First-principles data

Calculations on Sn15Cd16CuAs24P8 (space group P1, no. 1) with r2SCAN+rVV10 yield a crystallographic density Dx of 5.49 g/cm^3, a decomposition energy ΔEd (compound minus competing phases) of 33 meV/atom, a cohesive energy Ec of 2.94 eV per atom and a DOS at EF of 0.23 per eV per atom. Calculations on WTa15Zn8N32 (space group Cm, no. 8) with r²SCAN yield a crystallographic density Dx of 9.66 g/cm^3, a decomposition energy ΔEd (compound minus competing phases) of 41 meV/atom, a cohesive energy Ec of 6.18 eV per atom and a DOS at EF of 0.07 per eV per atom. With r2SCAN+rVV10, we obtain for NbTiB4 (space group P6/mmm, no. 191) a crystallographic density Dx of 5.77 g/cm^3, a decomposition energy ΔEd (compound minus competing phases) of -4 meV/atom, a cohesive energy Ec of 7.12 eV per atom and a DOS at EF of 0.23 per eV per atom. Calculations on C2N2SeS2 (space group Pnma, no. 62) with r2SCAN+rVV10 yield a crystallographic density Dx of 2.44 g/cm^3, a decomposition energy ΔEd (compound minus competing phases) of 436 meV/atom and a cohesive energy Ec of 4.40 eV per atom. With r2SCAN+rVV10, we obtain for cadmium chloride (space group R-3m, no. 166) a crystallographic density Dx of 4.11 g/cm^3, a decomposition energy ΔEd (compound minus competing phases) of -123 meV/atom and a cohesive energy Ec of 2.75 eV per atom. When it is measured, the density is 4.05 g/cm³ (given as relative density) and the cohesive energy is 2.57 eV per atom (heats of formation). With r²SCAN, we obtain for CuCaN (space group P4_2/mmc, no. 131) a crystallographic density Dx of 4.30 g/cm^3, a decomposition energy ΔEd (compound minus competing phases) of -62 meV/atom and a cohesive energy Ec of 4.25 eV per atom. With r²SCAN, we obtain for InAg3Ba4 (space group Pm, no. 6) a crystallographic density Dx of 5.48 g/cm^3, a decomposition energy ΔEd (compound minus competing phases) of 22 meV/atom, a cohesive energy Ec of 2.72 eV per atom and a DOS at EF of 0.64 per eV per atom. Calculations on cerium(III) telluride (space group Pnma, no. 62) with r²SCAN yield a crystallographic density Dx of 6.50 g/cm^3, a decomposition energy ΔEd (compound minus competing phases) of -68 meV/atom and a cohesive energy Ec of 4.72 eV per atom. With r²SCAN, we obtain for Nb2BeSi (space group Amm2) a crystallographic density Dx of 6.50 g/cm^3, a decomposition energy ΔEd (compound minus competing phases) of 22 meV/atom, a cohesive energy Ec of 5.95 eV per atom and a DOS at EF of 0.24 per eV per atom. With r²SCAN, we obtain for TlPt (space group P6_3/mmc, no. 194) a crystallographic density Dx of 15.23 g/cm^3, a decomposition energy ΔEd (compound minus competing phases) of -44 meV/atom, a cohesive energy Ec of 4.05 eV per atom and a DOS at EF of 0.30 per eV per atom. With r²SCAN, we obtain for InNi2Sc6 (space group Immm, no. 71) a crystallographic density Dx of 4.52 g/cm^3, a decomposition energy ΔEd (compound minus competing phases) of 3 meV/atom, a cohesive energy Ec of 4.38 eV per atom and a DOS at EF of 0.94 per eV per atom. Calculations on AlIn5Hf4 (space group Cmmm, no. 65) with r2SCAN+rVV10 yield a crystallographic density Dx of 10.26 g/cm^3, a decomposition energy ΔEd (compound minus competing phases) of 133 meV/atom, a cohesive energy Ec of 4.55 eV per atom and a DOS at EF of 0.41 per eV per atom. With r²SCAN, we obtain for TmCu4Al8 (space group I4/mmm) a crystallographic density Dx of 5.52 g/cm^3, a decomposition energy ΔEd (compound minus competing phases) of -4 meV/atom and a DOS at EF of 0.25 per eV per atom. Calculations on Cu16Al15SbSe16S16 (space group P1) (no spin) with r2SCANh yield a crystallographic density Dx of 4.27 g/cm^3. With r2SCAN+rVV10, we obtain for brownmillerite-type dicalcium aluminate a crystallographic density Dx of 3.53 g/cm^3, a decomposition energy ΔEd (compound minus competing phases) of -4 meV/atom and a cohesive energy Ec of 6.27 eV per atom. When it is measured, the density is 3.481 g/cm³ (X-ray density). With r²SCAN, we obtain for κ-FeMo4Hf9 a crystallographic density Dx of 12.45 g/cm^3, a decomposition energy ΔEd (compound minus competing phases) of 13 meV/atom, a cohesive energy Ec of 6.12 eV per atom and a DOS at EF of 0.98 per eV per atom. Calculations on Rb2Au12Sn7 (space group P-6) with r²SCAN yield a crystallographic density Dx of 11.65 g/cm^3, a decomposition energy ΔEd (compound minus competing phases) of 54 meV/atom, a cohesive energy Ec of 3.26 eV per atom and a DOS at EF of 0.33 per eV per atom. Calculations on NbCuO3 (space group C2/m, no. 12) with r²SCAN yield a crystallographic density Dx of 4.93 g/cm^3, a decomposition energy ΔEd (compound minus competing phases) of 32 meV/atom and a cohesive energy Ec of 5.91 eV per atom. Calculations on GaOF (space group P4_12_12, no. 92) with r²SCAN yield a crystallographic density Dx of 5.20 g/cm^3, a decomposition energy ΔEd (compound minus competing phases) of 14 meV/atom and a cohesive energy Ec of 4.62 eV per atom. With r²SCAN, we obtain for TaCe6O12 (space group R-3, no. 148) a crystallographic density Dx of 6.98 g/cm^3, a decomposition energy ΔEd (compound minus competing phases) of -16 meV/atom, a cohesive energy Ec of 7.15 eV per atom and a DOS at EF of 0.92 per eV per atom. With r2SCAN+rVV10, we obtain for 2H-tin disulfide a crystallographic density Dx of 4.38 g/cm^3 and a cohesive energy Ec of 3.73 eV per atom. Experimentally, SnS2 (P-3m1) has a density of 4.5 g/cm³ (hexagonal) and a cohesive energy of 3.49 eV per atom (heats of formation). With r²SCAN, we obtain for CaGdTh(PO4)3 (space group P1) a crystallographic density Dx of 5.52 g/cm^3, a decomposition energy ΔEd (compound minus competing phases) of 12 meV/atom and a cohesive energy Ec of 6.34 eV per atom. Calculations on Fe2ScSiC (space group Cmcm, no. 63) with r²SCAN yield a crystallographic density Dx of 5.27 g/cm^3, a decomposition energy ΔEd (compound minus competing phases) of 7 meV/atom, a cohesive energy Ec of 5.55 eV per atom and a DOS at EF of 0.36 per eV per atom. Calculations on ZnSc3N (space group R-3c, no. 167) with r²SCAN yield a crystallographic density Dx of 4.25 g/cm^3, a decomposition energy ΔEd (compound minus competing phases) of -54 meV/atom, a cohesive energy Ec of 4.77 eV per atom and a DOS at EF of 0.09 per eV per atom. Calculations on monoclinic copper germanium sulfide (space group Cc, no. 9) with r²SCAN yield a crystallographic density Dx of 4.48 g/cm^3 and a cohesive energy Ec of 3.83 eV per atom. As measured, Cu2GeS3 (Cc) has a density of 4.36 g/cm³. Calculations on AlInHgTe4 (space group I-4, no. 82) with r2SCAN+rVV10 yield a crystallographic density Dx of 6.03 g/cm^3, a decomposition energy ΔEd (compound minus competing phases) of -5 meV/atom and a cohesive energy Ec of 2.85 eV per atom. Calculations on Sn4Mg4O11 (space group P1, no. 1) with r²SCAN yield a crystallographic density Dx of 5.71 g/cm^3, a decomposition energy ΔEd (compound minus competing phases) of 133 meV/atom and a cohesive energy Ec of 4.83 eV per atom. With r2SCAN+rVV10, we obtain for GaKTe2 (space group Fdd2, no. 43) a crystallographic density Dx of 4.25 g/cm^3 and a cohesive energy Ec of 3.02 eV per atom. Calculations on CdMgSeS (space group Pca2_1, no. 29) with r²SCAN yield a crystallographic density Dx of 4.02 g/cm^3, a decomposition energy ΔEd (compound minus competing phases) of 36 meV/atom and a cohesive energy Ec of 3.25 eV per atom. Calculations on MnPd3O6 (space group Cmmm) with r2SCAN+U yield a crystallographic density Dx of 6.99 g/cm^3 and a decomposition energy ΔEd (compound minus competing phases) of 13 meV/atom. Calculations on Sn2Rh2Hf (space group Pmmn, no. 59) with r²SCAN yield a crystallographic density Dx of 10.65 g/cm^3, a decomposition energy ΔEd (compound minus competing phases) of 21 meV/atom, a cohesive energy Ec of 5.45 eV per atom and a DOS at EF of 0.41 per eV per atom. Calculations on anti-Ruddlesden–Popper Ca4As2O with r²SCAN yield a crystallographic density Dx of 3.43 g/cm^3, a decomposition energy ΔEd (compound minus competing phases) of -51 meV/atom and a cohesive energy Ec of 4.37 eV per atom.